First-principles data

## clean (100) surface of TiN, pyridine adsorbed, supercell area of 1.16 nm²
transition-state theory on r2SCAN+rVV10 results
remark: not checked against measurements
Arrhenius parameter Ea of molecular desorption at 250 °C: 1.30 eV
log10 of the desorption prefactor of the molecularly adsorbed species in s⁻¹ at 250 °C: 18.2
log10 k_des (k_des in s⁻¹) for desorption of the intact molecule at 150 °C: 2.6
log10 k_des (k_des in s⁻¹) for desorption of the intact molecule at 250 °C: 5.6
log10 k_des (k_des in s⁻¹) for desorption of the intact molecule at 350 °C: 7.6
log10 k_des (k_des in s⁻¹) for desorption of the intact molecule at 450 °C: 9.0

## PtSi (platinum monosilicide) (Pnma, No. 62), unsupported 1.08-nm-thick nanosheet with (010) faces, made, 6 monolayers, 300 K, transport along [001]
r²SCAN results
remark: not checked against measurements
width-normalised Sharvin conductance GSh/W: 4.83 G₀/nm
ballistic conductance normalised to cross-sectional area: 0.345 ×10¹⁵ S/m²
ratio of ballistic conductance per cross-sectional area to that of the bulk: 0.884
conductivity relative to bulk at the same constant relaxation time: 0.519

## an isolated pair of neutral Sc and Ti atoms, lowest electronic state found, relative to the separate atoms
scalar-relativistic r2SCAN results
remark: not checked against measurements; r2SCAN's free Ti atom has a configuration that isn't the lowest in CCSD(T)
V(r = 1.4 Å): 9.859 eV
V(r = 1.5 Å): 5.195 eV
V(r = 1.6 Å): 2.348 eV
V(r = 1.8 Å): -0.173 eV
V(r = 2 Å): -1.053 eV

## amorphous ternary oxide containing indium and zinc in a mole ratio of 2 to 1, O atom (bonded to 4 In; 3.00 Å from the defect) at interstitial H (charge -1; as H on metal; nearest metals Zn at 1.7 Å, In at 1.8 Å, Zn at 3.0 Å, In at 3.2 Å and In at 3.3 Å)
r²SCAN results
remark: such values missed their lab check; a learned potential made the glass; usually not the lowest form at this charge
¹⁷O C_Q: -2.74 MHz
EFG tensor asymmetry: 0.54